r2SCAN run on orthorhombic CdInCrS₄ (space group No. 74) finished: zz component of the Cr electric-field-gradient tensor in its principal axis system = -0.97 ×10²¹ V/m², EFG asymmetry (Cr) = 0.77, size of the Cr NMR quadrupolar coupling CQ = 3.52 MHz, highest Cr NQR frequency = 1.92 MHz
HSE06 run on trigonal TlS₂O₆F₂ (space group No. 147) finished: computed smallest direct gap = 1.39 eV
r2SCAN run on tetragonal Sr₂MnPt₄Sn₃ (space group No. 115) finished: Sr 4d projected DOS at the Fermi level (states/eV per Sr atom) = 0.41, Mn 3d projected DOS at the Fermi level (states/eV per Mn atom) = 0.16, Pt 5d projected DOS at the Fermi level (states/eV per Pt atom) = 0.27, Sn 5s projected DOS at the Fermi level (states/eV per Sn atom) = 0.036, Sn 5p projected DOS at the Fermi level (states/eV per Sn atom) = 0.56
r2SCAN run on orthorhombic Ag₂Au₃Ge (space group No. 65) finished: spectral reflectance R(λ) at 450 nm = 63 %, spectral reflectance R(λ) at 550 nm = 70 %, spectral reflectance R(λ) at 633 nm = 76 %, spectral reflectance R(λ) at 650 nm = 76 %
r²SCAN+rVV10 run on rhombohedral Sm₆US₁₂ (space group No. 148) finished: nearest-neighbour bond length d(U–S) = 2.55 Å, nearest-neighbour bond length d(Sm–S) = 2.72 Å
r²SCAN+U shifted to the HSE06 gap run on K2Ni2TeO6 (space group C2/m) finished: static refractive index n(0) = 1.81, high-frequency dielectric constant = 3.28, RI at 589 nm = 1.84, optical anisotropy Δn in the long-wavelength limit = 0.091, birefringence at a wavelength of 589 nm = 0.102, constringence = 38
r²SCAN shifted to the HSE06 gap run on monoclinic disodium hydrogen phosphate (Na₂HPO₄) (space group No. 14) finished: direct-transition absorption onset at α = 1 × 10⁴ cm⁻¹ = 7.53 eV, computed onset–gap separation (E_onset − E_gap) = 0.77 eV, direct-transition absorption onset at α = 10 × 10⁴ cm⁻¹ = 8.46 eV, direct contribution to the absorption coefficient at 589 nm = 0.00 per μm, ideal solar cell efficiency η (thickness L = 0.5 μm, direct absorption) = 0.0 %
r2SCAN run on cubic Mg₃Pd₂Al (space group No. 227) finished: interband ε2 at 0.5 eV = 84, interband ε2 at 0.75 eV = 34, interband ε2 at 1 eV = 24, interband ε2 at 1.25 eV = 17, interband ε2 at 1.5 eV = 17, interband ε2 at 2 eV = 21
r2SCAN run on MgRuCuZn (space group Pmmm) finished: L* (CIELAB colour) = 77, CIELAB a* (+ red, − green) = -1, b* value = 1, chroma (C*ab) = 2
r²SCAN+rVV10 run on orthorhombic Sb₂Se (space group No. 35) finished: ΔHf = -0.07 eV/atom
r2SCAN run on cubic Cu₃Ti₄O₁₂ (space group No. 204) finished: computed bandgap energy = 0.00 eV
r2SCAN run on cubic LaCu₁₃ (space group No. 226) finished: average Bader volume of La = 21.7 Å^3, average Bader volume of Cu = 12.9 Å^3
HSE06 run on monoclinic CsAgZrS₃ (space group No. 11) finished: computed bandgap energy = 1.66 eV
r2SCAN run on WNiB (space group Pnma) finished: spectral reflectance R(λ) at 450 nm = 51 %, spectral reflectance R(λ) at 550 nm = 54 %, spectral reflectance R(λ) at 633 nm = 56 %, spectral reflectance R(λ) at 650 nm = 57 %
r2SCAN run on LaNiPtSn2 (space group P21/m) finished: ρ = 9.70 g/cm^3
r2SCAN run on tetragonal K₂ZnCl₂F₂ (space group No. 139) finished: DOS effective mass md* of the conduction band = 0.51 m_0, CB effective density of states at 300 K = 9.1e+18 cm⁻³, E_CB2 − E_CB1 = 3.07 eV, effective mass of holes = 4.9 m_0, hole density-of-states effective mass = 9.1 m_0, valence band effective density of states Nv at 300 K = 6.9e+20 cm⁻³